{"formula": "rhombohedral Sn2SrAs2", "sg": "R-3m", "case": "+1.6% biaxial strain in the (0001) plane", "xc": "DFT (r2SCAN)", "remark": "without LO-TO splitting", "highest-frequency Γ mode without LO–TO splitting [cm⁻¹]": 187}
{"formula": "cubic TaN", "xc": "MS2", "Fermi-surface average of vF [10⁵ m/s]": 10.12}
{"formula": "ScAl3N4", "sg": "P3m1", "case": "on the lattice of GaAl3N4", "xc": "GW (G₀W₀@PBE)", "theoretical direct gap Eg,dir [eV]": 4.414}
{"formula": "trigonal Cu2AsCl", "sg": "P3m1", "case": "+2% biaxial strain in the (0001) plane, other dimensions held", "xc": "DFT (PBEsol)", "DOS near EF (about ±0.2 eV) [states/eV per atom]": 0.407, "Fermi-surface average of vF [10⁵ m/s]": 4.648, "E_strained − E_unstrained [meV/atom]": 5.339, "mean biaxial stress (tension positive) [GPa]": 2.686}
{"formula": "monoclinic ordered Rb3Ga0.5Al0.5O3", "sg": "Cm", "xc": "MACE-MPA-0 (machine-learned potential)", "G_VRH [GPa]": 11.74, "VRH-averaged elastic modulus E [GPa]": 31.42}
{"formula": "WMoO6", "case": "sheet, -1.6% biaxial strain in its plane", "xc": "DFT (PBEsol)", "average nearest-neighbour interatomic distance [Å]": 1.792, "separation of the outermost nuclei along the surface normal [Å]": 6.456, "distance from tungsten to the closest atom in its first coordination shell [Å]": 1.700, "maximum first-shell W–neighbour separation r_max [Å]": 1.919}
{"formula": "bcc Fe", "xc": "DFT (r2SCAN)", "Debye temperature from elastic wave velocities [K]": 426.9, "lab value": "Debye temperature = 467 K (α, bulk)"}
{"formula": "rhombohedral CsICl2", "sg": "R-3m", "case": "+1.5% shear strain between [0001] and [1-100]", "xc": "PBE+D3", "lowest optical-branch frequency at the BZ center (negative for an imaginary mode) [cm⁻¹]": 49.80}
{"formula": "tetragonal ZnSnO2", "sg": "P4mm", "xc": "PBE+D3(BJ)", "volume [A^3/atom]": 16.9}
{"formula": "BiSbS3", "case": "two-dimensional structure, +1.6% biaxial strain in its plane", "xc": "MACE-MPA-0 (machine-learned potential)", "E_strained − E_unstrained [meV/atom]": 3.236, "avg. in-plane σ2D (tension > 0) [N/m]": 1.126}
{"formula": "rhombohedral TaAgO3", "sg": "R-3c", "xc": "PW91", "formation enthalpy [eV/atom]": -2.17}
{"formula": "InGaN2", "sg": "P3m1", "case": "-1.5% uniaxial strain along [11-20]", "xc": "GFN1-xTB (tight binding)", "lowest optical-branch frequency at the BZ center (negative for an imaginary mode) [cm⁻¹]": 78.54}